| Compound | System | Method | Remark | Average reaction energy per adsorbate (uncoated surface and gas as reference, negative = favourable) [eV] |
|---|---|---|---|---|
| hydroxylated rutile SnO2(110), with 4.7 terminal OH and 4.7 bridging OH per nm² | ordered monolayer of the aminosilane C8H21NSi (O-H* + R-SiMe2(NMe2) → O-SiMe2R* + HNMe2, R = butyl), 3.11 molecules per square nanometre, with 2 in the computational cell | optB88-vdW on rev-vdW-DF2 geometries | not checked against measurements; sensitive to the slab's thickness | -0.79 |